Simulation summary

low-density a-InGaZnO₄ (ρ = 5.24 g/cm³), Zn atom (bonded to 4 O; 3.54 Å from the defect) at interstitial H (charge +1; as a hydroxyl; nearest metals Ga at 2.3 Å, Zn at 2.6 Å, Zn at 2.8 Å, Ga at 3.3 Å and In at 3.5 Å) / r²SCAN (remark: such values missed their lab check; a learned potential made the glass) / quadrupole coupling C_Q of ⁶⁷Zn: -17.1 MHz / field-gradient asymmetry η: 0.22